DFT results

* gallium nitride, boron–phosphorus defect pair (BGa–PN), charge +1, spin 1/2, about Cs symmetry, nucleus: N with 1 B at 1.57 Å and 3 Ga at 2.02 to 2.05 Å, 2.83 Å from the atom with the most spin, mean of 2 alike: r2SCAN on HSE06 geometries (remark: this charge is never the stable one; in a test radical the isotropic part was over 25% off the all-electron value) ¹⁴N isotropic hyperfine coupling constant 12.1 MHz, axial part b of the ¹⁴N hyperfine interaction (A∥ = a_iso + 2b) 4.72 MHz
* Si–N bond-breaking reaction of the SiCN model cluster Si(CH3)2(NH2)-NHSiH3 with HF and HCl in water, with 3 extra water molecules treated explicitly, 1 mol L⁻¹ preassembled etchant, via an associative pathway: ωB97M-V/C-PCM//B3LYP-D4 (remark: this method missed its lab check) free energy of the pre-reaction complex with respect to the isolated reactants at 25 °C -50.6 kJ mol⁻¹, Gibbs free energy of the first transition state (Si-F bond formation and 3 H transfers) relative to the separated reactants at 25 °C -13.0 kJ mol⁻¹, ΔG for forming the first intermediate, an adduct, from the separate reactants at 25 °C -39.7 kJ mol⁻¹, G_rel of intermediate 2 (adduct, 25 °C, reference: reactants at infinite separation) -76.3 kJ mol⁻¹, Gibbs energy ΔG of the post-reactive complex relative to the reactants at infinite separation (25 °C) -103.7 kJ mol⁻¹
* a-Ga-Zn-O (cation ratio Ga:Zn = 5:1), O atom (bonded to 3 Ga; 3.04 Å from the defect) at an O vacancy (charge 0; the missing O was bonded to 2 Ga and 1 Zn; nearest metals Ga at 1.6 Å, Ga at 1.6 Å, Zn at 2.3 Å, Ga at 2.9 Å and Ga at 3.2 Å): r2SCAN meta-GGA (remark: not checked against measurements; a learned potential made the glass; with the core hole its sign may differ) O 1s BE shift (initial state only) vs. mean O BE of the defect-free film 0.54 eV, O 1s BE shift (initial state only, same atom, defective minus pristine) 0.02 eV
* gas-phase protolysis SiH(N(CH3)2)3 + HI → SiHI(N(CH3)2)2 + HN(CH3)2: ωB97X-D3(BJ) length of the reacting Si–N bond in the first reactant 1.72 Å, first-reactant Mayer bond order for the Si–N bond that undergoes reaction 1.14, Si partial charge in the first reactant (Hirshfeld scheme) 0.41 e, separation between the H and I atoms of the second reactant's reacting bond 1.61 Å, Mayer bond order (MBO) of the reactive H–I bond in the second reactant 0.99
* single Cl-for-O substitution in an amorphous oxide with cation composition In:Ga:Zn = 1:1:2, on the oxygen site formerly bound to indium at 2.04 and 2.17 Å and to zinc at 2.07 and 2.10 Å: DD-PBE0 (remark: a learned potential made the glass; not checked against measurements; one site in one model; includes a lasting rearrangement of the glass) incorporation energy of ½Cl2 into the O vacancy (initial charge 0, final charge +1, Fermi energy at the CBM, negative if exothermic) -1.91 eV
* interstitial Ni in amorphous In2O3, average of the lowest-energy sites of the cells: DD-PBE0 on r2SCAN geometries (remark: not checked against measurements; a learned potential made the glass; charge or spin leaves the guest in some cells; an electronic state is unsure; this method may prefer other sites; a charge between them is left out, as it didn't stay on the guest) E(+2/−1) - E_VBM 2.58 eV
* rock salt-type AlN:Li,Ta (12.5% Li, 12.5% Ta, relative to all cations), relaxed lattice parameters and positions (zero stress), one Al36Li6Ta6N48 SQS, no configurational averaging: r2SCAN+rVV10 (remark: this method missed its lab check) energy difference from the wurtzite phase, E − E_wurtzite 4.6 meV per formula unit
* one adsorbed Sb atom on an Cu(110) substrate: r2SCAN+rVV10 (remark: this method missed its lab check on barriers) hopping diffusion barrier E_hop along the lowest-barrier direction 0.339 eV, Ed (hopping, second easiest direction) 1.528 eV, E_exch, barrier for swapping with a top-layer atom 0.549 eV